First-principles data

Task: estimate the r²SCAN+rVV10 result for the reaction Ti-O + NH3 → Ti-NH2 + H-O of one molecule with one Ti-O bond in glassy TiO$_2$ (at one 2.02 Å bond picked as typical, with the attacked Ti bonded to 6 O, and the leaving O to 3 Ti at angles of 109° and 129° to the bond, with the molecule beside it, before it reacts) (remark: a learned potential made the glass; other bonds change too).
Answer: distance from the attacked Ti to the leaving O 2.89 Å, distance from the attacked Ti to the molecule's N 2.10 Å, distance from the molecule's N to the transferred H 1.02 Å and distance from the leaving O to the transferred H 2.44 Å